a 5-layer stack of WS2 in AbA BcB CaC AcA CbC stacking, sites lettered from the bottom, anions in capitals | optB86b-vdW (remark: not checked against measurements) | avg. ESP at layer 2 atoms minus avg. ESP at layer 1 atoms (bottom-up numbering) -49.6 mV | avg. ESP at layer 3 atoms minus avg. ESP at layer 2 atoms (bottom-up numbering) -57.6 mV | avg. ESP at layer 4 atoms minus avg. ESP at layer 3 atoms (bottom-up numbering) -0.7 mV | avg. ESP at layer 5 atoms minus avg. ESP at layer 4 atoms (bottom-up numbering) -63.7 mV
pristine TiN (100) facet, F atom (bonded to C) of intact adsorbed CF3COOH, coverage 0.86 per nm² | r²SCAN on r²SCAN+rVV10 geometries (remark: at best metastable, as a reacted form is lower; the hole is probably overscreened in this small cell) | Bader charge of F with the core hole (hole charge included) 0.00 e | Bader electron gain ΔN of the adsorbate in response to core ionization (overestimates the transferred charge) 0.57
As in place of one Si atom 4.1 Å below the Si-terminated NbSi2(10-12) surface | rev-vdW-DF2 | perpendicular height of arsenic measured from the outermost atoms of the clean surface -4.13 Å | As displacement from the ideal lattice site 0.01 Å | shortest As–Nb distance 2.58 Å | shortest As–Si distance 2.65 Å | net charge on arsenic (Bader partitioning) -0.70 e | largest host-lattice atomic displacement u_max 0.09 Å
amorphous In-Ga-O with In:Ga = 1:5, O atom (bonded to 1 In and 2 Ga at 1.81 to 2.07 Å), defect-free, quenched sample 2 | HSE06 on r²SCAN geometries (remark: such values missed their lab check; a learned potential made the glass) | ¹⁷O quadrupole coupling C_Q (eQV_zz/h) 5.48 MHz
wurtzite Al0.75Sc0.25N alloyed with Ga at 16.7% of the cation sites, (0001) film at 0% biaxial strain, one quasi-random Al28Sc12Ga8N48 cell, uniform polarization reversal through the layered hexagonal structure | r2SCAN | c-axis spontaneous polarization, half the polarization change on switching 119.3 μC cm⁻²
two-atom system of uncharged Co and Lu in free space, lowest electronic state found, relative to the separate atoms | scalar-relativistic r²SCAN (remark: not checked against measurements) | interaction energy at a separation of 0.3 Å 10472.9 eV | interaction energy at a separation of 0.35 Å 6931.3 eV | interaction energy at a separation of 0.4 Å 4666.8 eV | interaction energy at a separation of 0.45 Å 3228.6 eV | interaction energy at a separation of 0.5 Å 2297.5 eV | interaction energy at a separation of 0.6 Å 1227.5 eV
rutile-type TiO2, (101) film strained 50% of the way to the lattice of MoO2, space group P1, the ideal rutile cell's axes | PBEsol (remark: not checked against measurements; undoped rutile TiO2 comes out much too soft) | average polar displacement of Ti along a 0.001 Å | polar displacement parallel to b averaged over titanium sites 0.001 Å | mean Ti polar displacement along the c axis 0.001 Å | formal-charge ionic polarization 0.2 μC cm⁻²
monoclinic hafnium oxide [P2_1/c, No. 14], complex formed by an aluminum-for-hafnium substitution and a hydrogen interstitial, net spin 1 μB at charge -1 and 0 μB at charge -2, in a metastable form at charge -1 | r2SCAN (remark: one charge is never the lowest (negative U); it has rearranged away from the named sites; one vibration describes it poorly; the host also self-traps holes; from an extrapolated curve; such barriers missed their lab check, and real ones can be far lower) | Eb,p (classical, CC diagram, q = -2 before capture) 0.10 eV
reaction MoCpCl* → MoCl* + (Cp)* on Mo(110) | harmonic transition-state theory on rev-vdW-DF2 (remark: this method missed its lab check on barriers) | log10(k1/s⁻¹), forward step, T = 200 °C 7.7 | log10(k1/s⁻¹), forward step, T = 300 °C 8.6 | log10(k1/s⁻¹), forward step, T = 400 °C 9.3 | log10(k_rev/s⁻¹) at 300 °C, per site at unit coverages 11.5
LaPd2Sb2 (lanthanum palladium antimonide) [P4/nmm, No. 129], r2SCAN structure | LAK | product of bulk resistivity and electron mean free path for current along a, with constant mean free path 18.5 ×10⁻¹⁶ Ω m² | ρλ along the c axis at constant λ 30.9 ×10⁻¹⁶ Ω m² | ρλ product (constant mean free path, from the direction-averaged conductivity) 21.3 ×10⁻¹⁶ Ω m²
amorphous InGaZnO4 (cooled at 270 K/ps), O atom (bonded to 2 In and 2 Zn; 2.87 Å from the defect) at interstitial H (charge -1; as a hydroxyl; nearest metals Zn at 2.6 Å, In at 2.7 Å, In at 2.7 Å, In at 2.7 Å and In at 2.9 Å) | r2SCAN (remark: not checked against measurements; a learned potential made the glass; it may ionize in a larger cell; metals trap two of the electrons, and in HSE06 such forms are almost never as stable as charge +1; without the cell's charged background, about 0.2 eV higher per unit of positive charge; with the core hole its sign may differ) | O 1s binding energy shift in the initial-state approximation, relative to the O mean in the pristine film -0.08 eV | initial-state chemical shift of the O 1s XPS binding energy from the same atom's defect-free value -0.01 eV
polar o-HfO2 with 12.5% of the cations replaced by La and 3.12% of the O sites left vacant as compensation, (001) film at 0% biaxial strain, one quasi-random Hf28La4O62 cell, single domain, axis 1 the long one and 3 along the polarization as counted from fluorite | LDA (remark: not checked against measurements) | elastic modulus C44 77 GPa | elastic modulus C55 67 GPa | elastic modulus C66 86 GPa
perovskite cell of 4 SrTiO3 units with co-substitution of 1 Sr by La and 1 Ti by Al, lowest arrangement found, (111) film clamped to the lattice of SrRuO3, space group P1, pseudocubic axes a ≤ b ≤ c, single domain at 0 K and fixed strain | PBEsol (remark: the same calculation in r2SCAN+rVV10 missed its lab check; functionals disagree on how polar it is; for one orientation of the dopants; the cell is polar, so this may be a frozen ferroelectric's response; omits the quantum motion that keeps real SrTiO3 non-polar) | avg. static dielectric constant κ 131 | static εr perpendicular to the film surface 112 | static relative permittivity along the a axis 167 | static dielectric constant along b 147 | static permittivity εc 78.7
reaction Ir(EtCp)(cod)* → Ir(cyclo[CCH2CH2CHCHCH2CH2CH])(EtCp)* + H* on Ir(111) precovered with 5.6 NH per nm², 1.61 nm² cell, cod: 1,5-cyclooctadiene | harmonic transition-state theory on rev-vdW-DF2 (remark: this method missed its lab check on clean surfaces' barriers; the layer has a lower arrangement that the search missed; the layer rearranges into a higher form than its reference, and a lower one may exist; the search may have missed a lower arrangement of the layer; may be too fast, as any rise to the separated fragments isn't counted) | log10(k1/s⁻¹), forward step, T = 200 °C 0.7 | log10(k1/s⁻¹), forward step, T = 300 °C 2.9 | log10(k1/s⁻¹), forward step, T = 400 °C 4.4
amorphous Ga2O3, Ga atom (bonded to 5 O; 3.75 Å from the defect) at interstitial H (charge +1; as a hydroxyl; nearest metals Ga at 2.4 Å, Ga at 2.5 Å, Ga at 2.7 Å, Ga at 3.1 Å and Ga at 3.3 Å) | r2SCAN (remark: not checked against measurements; a learned potential made the glass; includes a lasting rearrangement of the glass; without the cell's charged background, about 0.2 eV higher per unit of positive charge; with the core hole its sign may differ) | Ga 1s binding energy shift in the initial-state approximation, relative to the Ga mean in the pristine film -0.55 eV | initial-state chemical shift of the Ga 1s XPS binding energy from the same atom's defect-free value -0.08 eV
bare Ru(0001) surface, reaction [C4H9S]* + AlMe3 → Me* + [C4H9S]AlMe2* (AlMe3 = trimethylaluminium) at a full inhibitor layer of butanethiol (bound by BuSH → C4H9S* + ½ H2; 5.7 per nm²), less one molecule per cell,, 1.57 nm² cell | r²SCAN+rVV10 (remark: not checked against measurements; the top may be a constrained point on the way into the layer) | transition-state energy relative to the separated reactants -0.21 eV
substitutional Mo on the Se sublattice next to an adjacent V_Se in the same Se sublayer of unsupported monolayer 2H-MoSe2 | HSE06 | favoured charge state q for EF in the middle of the gap 0.00 e | upper end of the range of stable charges 1 e | lower limit of the stable charge-state range -1 e
intermetallic Ca2MgPd2 [Immm, No. 71], (101) top surface, current along [11-1], single crystal with fully diffuse surfaces | r²SCAN + a Boltzmann size-effect model (remark: not checked against measurements; its bulk resistivity comes from a calculation that missed its lab check) | resistivity at 295 K for a film thickness of 5 nm 24.2 μΩ cm | resistivity at 295 K for a film thickness of 10 nm 16.5 μΩ cm | resistivity at 295 K for a film thickness of 20 nm 12.2 μΩ cm
HCHO(a) → HCO(a) + H(a) step on the C49-TiSi2(021) slab terminated by Si (bulk cell with a < c < b) | rev-vdW-DF2 (remark: this method missed its lab check; the surface itself rearranges) | ETS − EIS, with the adsorbed reactant as initial state 1.08 eV
two-atom system of uncharged Ti and Zr in free space, lowest electronic state found, the interaction energy over the bare nuclei's repulsion | scalar-relativistic r²SCAN (remark: not checked against measurements) | screening function φ(0.25 Å) 0.182 | screening function φ(0.3 Å) 0.145 | screening function φ(0.35 Å) 0.115 | screening function φ(0.4 Å) 0.0906 | screening function φ(0.45 Å) 0.0728 | screening function φ(0.5 Å) 0.0596
Si2H6* → 2 SiH3* on Si-terminated TaSi2(10-12) | r²SCAN+rVV10//rev-vdW-DF2 (remark: not checked against measurements; an adsorbate has partly split) | reaction energy with each species adsorbed separately -0.48 eV
an intermediate of the gas-phase ligand exchange InCl3 + BH3 → InHCl2 + BH2Cl, singlet, with both the old and the new bonds | PBE0-D3(BJ)//ωB97X-D3(BJ) (remark: not checked against measurements) | H(298 K) − ΣH(free reactants, 298 K) -78.4 kJ mol⁻¹
O-deficient orthorhombic Pca2_1 ZrO2 with uncompensated vacancies on 6.25% of the O sites, stress-free, Zr32O60 cell, uniform polarization reversal with oxygen crossing the cation planes, through Pbcm | LDA (remark: not checked against measurements) | polarization reversal barrier 67.7 meV per formula unit | ΔE between final and initial polarization states, E_final − E_initial, with dopants kept on their original sites 3.6 meV per formula unit | c-axis spontaneous polarization, half the polarization change on switching 60.9 μC cm⁻²
4H-SiC(0001), with one H on each top Si atom, after adsorbing 2.0 O per nm², reaction H2O(g) → O(surface) + H2(g), 0.98 nm² cell | RPBE//r²SCAN+rVV10 (remark: r2SCAN+rVV10 missed its lab check on metals; a rebuilt layer, which a real surface needn't reach; on the hexagonally stacked one of this polytype's two terraces) | ΔEr averaged over coverage from 0 to this value -0.65 eV